## α-cristobalite SiO2(101) with 4.9 NH2 per nm², band of the antisymmetric Hf-Cl stretch of Cl bonded to Hf (mixed with the symmetric Hf-N stretch of NH2 bonded to Hf and Si; one mode per cell) at the reacting site after the step N-H* + HfCl4 → N-HfCl3* + HCl, 1.6 nm² cell
PBEsol results
remark: not checked against measurements; one of several forms of this termination; the product may have lower forms; less sure, as it couples to atoms that were held; rough, from few k-points
infrared intensity (per cell, summed over both in-plane directions): 72 km/mol